- gas-phase reaction cyclo[CH2CH2CH2CH2CH2] → cyclo[CH2CH2CH2CH2CH] + H: rev-vdW-DF2//PBE0-D3(BJ) reaction enthalpy at 298 K 393.6 kJ/mol
- gas-phase abstraction Co(tmeda)Cl2 + SiH3 → Co(tmeda)Cl + SiH3Cl, tmeda: tetramethylethylenediamine: ωB97M-V//ωB97X-D3(BJ) (remark: this method missed its lab check on transition metals' reaction enthalpies) reaction enthalpy at 298 K -51.9 kJ/mol, Gibbs energy of reaction at 100 °C and 1 bar -56.5 kJ/mol, Gibbs energy of reaction at 200 °C and 1 bar -57.4 kJ/mol, Gibbs energy of reaction at 300 °C and 1 bar -58.2 kJ/mol, Gibbs energy of reaction at 400 °C and 1 bar -58.8 kJ/mol
- gas-phase reaction Al(dmap)(CH3)2 → Al(CH3N(CH2)CH2CH(CH3)O)(CH3) + CH4, dmap: 1-dimethylamino-2-propoxide: optB88-vdW//PBE0-D3(BJ) (remark: not checked against measurements) reaction enthalpy at 298 K 94.9 kJ/mol
- the gas-phase reaction SbH2(OEt) → SbH2(OH) + C2H4: CCSD(T)//PBE0-D3(BJ) (remark: not checked against measurements) reaction enthalpy at 298 K 59.8 kJ/mol